Calculations on a free-standing 1.68 nm thick (10-10) film of Pd2Si in P-62m (21 atomic layers, both faces Pd-terminated and cut 0.34 Å above the next Si layer) with RPBE on rescaled r2SCAN geometries (remark: this method missed its lab check on elements' work functions) yield a work function of 4.48 eV.

Calculations on a Zn atom (bonded to 4 O; 3.28 Å from the defect) at an O vacancy (charge +2; the missing O was bonded to 2 In, 1 Ga and 1 Zn; nearest metals Ga at 2.1 Å, In at 2.3 Å, Zn at 2.6 Å, In at 3.1 Å and Zn at 3.3 Å) in amorphous InGaZnO_x (In/Ga/Zn molar ratio 1/2/1) with r2SCAN meta-GGA (remark: such values missed their lab check; a learned potential made the glass) yield a zinc-67 quadrupolar coupling C_Q of 15.1 MHz and a quadrupolar asymmetry parameter η_Q of 0.76.

With optB88-vdW on rev-vdW-DF2 geometries, we obtain for an ordered monolayer of the carboxylic acid C9H18O2 (R-COOH → RCOO* + H*, R = octyl, H* on a surface anion) on clean RuO₂(110) surface (coverage 2.55 molecules nm⁻², 1 per surface cell) (remark: this kind of calculation missed its lab check; r2SCAN+rVV10's magnetism here may be an artefact; such changes were mostly too negative; noisy by about 0.05 eV; without spin, though the layer may be magnetic) a WF shift vs. uncoated substrate of -1.05 eV.

With ωB97M-V/SMD//B3LYP-D4 with no outer waters, we obtain for the uncharged aqueous species [Ce(H₂PO₄)₃(H₂O)₆] (tricapped trigonal prismatic, doublet, ligand bound by 3 phosphoryl O, protonated at phosphoryl O ×6; ligand, in any protonation state: phosphate) a HOMO energy level (E_HOMO) of -8.850 eV, an E(LUMO) (may correspond to a diffuse state) of 0.345 eV, a continuum solvation free energy ΔG_solv of -447.5 kJ/mol and a dipole moment μ of 28.34 D.

Calculations on the etch step CCl4(g) → CCl3 (on 2 Rh) + Cl (on 3 Rh), where the CCl3 is held only through its Cl, with no bond from its C to the surface (CCl4 breaking its C-Cl bond) on pristine Rh(111) surface (surface area of 0.99 nm² per cell) with transition-state theory on r2SCAN+rVV10 (remark: not checked against measurements; r2SCAN+rVV10's magnetism here may be an artefact) yield a log10 of the unimolecular rate constant in s⁻¹ at 25 °C, adsorbed state to transition state of 11.8.

With r2SCAN ΔSCF on r2SCAN+rVV10 geometries, we obtain for a surface Ti atom (bonded to 5 O, and to C of the adsorbate; 0.7 Å below the adsorbate-free surface's top heavy atom) beside intact adsorbed AlMe3 on bare, unpassivated (101) surface of the anatase polymorph of TiO₂ (adsorbed at an areal density of 0.86/nm²) (remark: its lab check passed, but had no case like this; less sure for a transition metal in a compound) a Ti 2p3/2 BE shift from the substrate line (initial-state part only) of 0.00 eV.

With PBEsol on HSE06 geometries, we obtain for Si incorporated on the Hf sublattice complexed with interstitial O in orthorhombic HfO₂ in No. 29 (q = -1, S = 1/2, approximately C1 symmetry) (remark: this charge is never the stable one; the electron may be partly the host's own) a N↑ − N↓ summed over all Hf atoms of -0.01 electrons, a N↑ − N↓ summed over all O atoms of 1.01 electrons and a N↑ − N↓ summed over all Si atoms of 0.00 electrons.

With r2SCAN with semicore states, we obtain for an O atom (bonded to 2 Ga and 1 Zn at 1.79 to 1.97 Å) (the higher in coupling of 2 such) in amorphous oxide of Ga and Zn in the atomic ratio 5:1 (sample 3, generated by quenching, no defect introduced) (remark: such values missed their lab check; a learned potential made the glass) a C_Q(¹⁷O) of 5.63 MHz.